gaseous YCl2(NiPr2), name: dichloro(diisopropylamido)yttrium / ωB97X-D3(BJ) / Hirshfeld charge on Y: 0.66 e / Hirshfeld charge on each Cl atom: -0.34 e / stockholder charge on the diisopropylamide ligand: 0.03 e